First-principles data

According to PBEsol, Nd3BaN [Pm-3m, no. 221] has an E_form of -0.37 eV per atom.

At the r2SCAN+rVV10 level, calcium stannate (CaSnO3) [Cmcm, no. 63] (remark: doubtful: it includes the strain energy of another functional's geometry) shows an E_form of -2.61 eV per atom.

At the r2SCAN level, wurtzite-stannite Cu2CdSiS4 shows an E_form of -0.66 eV per atom.

According to GW (G0W0@r2SCAN), GaAl2P2Sb [Imm2] (on the lattice of GaAl2P2As) has a calculated lowest direct bandgap of 1.651 eV.

According to r2SCAN, Ta3Ir5 [Amm2] (at 6 GPa) (remark: without LO-TO splitting) has a maximum zone-center phonon frequency (no LO-TO splitting) of 220 cm-1.

At the PBEsol level, BaCa8As5P [P1, no. 1] shows a V/N of 28.7 Å^3/atom.

At the PET-OMat-S (machine-learned potential) level, Ni2Ag2Zn [I4/mmm, no. 139] shows a wavenumber of the lowest-lying optical phonon at the Brillouin zone centre (negative if imaginary) of 90.81 cm-1.

According to mBJ, PNO2F6 [Cmmm, no. 65] (at 0.5 GPa) has a calculated electronic band gap of 4.26 eV.

According to optB86b-vdW, Sr4PbTeSe4 [I4/m, no. 87] has a calculated lowest direct bandgap of 1.916 eV.

According to PET-MAD-S 1.6 (machine-learned potential), Cd4HgS4Te [I-4m2, no. 119] has a Voigt–Reuss–Hill shear modulus of 15.29 GPa, an E_Hill of 41.87 GPa, a C11 of 81.41 GPa, a C12 of 32.96 GPa, a C13 of 47.31 GPa and a C33 of 62.04 GPa.

According to PBEsol, InBSb2 [P-4m2, no. 115] has a V/N of 25.3 Å^3/atom.

According to MACE-MPA-0 (machine-learned potential), ordered AlAs0.25Sb0.75 [R3m, no. 160] has a Voigt–Reuss–Hill shear modulus of 25.89 GPa, an E_Hill of 67.29 GPa, a C11 of 94.15 GPa, a C12 of 37.39 GPa, a C13 of 34.27 GPa and a C33 of 103.2 GPa.

According to optB88-vdW, IrGe [R-3m, no. 166] has a DOS within ~0.2 eV of E_F of 0.488 states/eV per atom and a Fermi velocity averaged over the Fermi surface of 6.388 10⁵ m/s.

At the vdW-DF-C09 level, CrAu4 [C2/m] (+4.5% biaxial strain in the (001) plane) shows a magnetic moment per atom of 0.00 μ_B/atom.

According to r2SCAN, SrMgAu2Si2 [P-3m1, no. 164] has a V/N of 20.3 Å^3/atom.

According to HSE06, NaSmO2 [I41/amd, no. 141] has a DOS within ~0.2 eV of E_F of 0.665 states/eV per atom, a DOS spin polarization near E_F of 100 % and a highest spin magnetic moment among all atomic sites of 4.979 μ_B.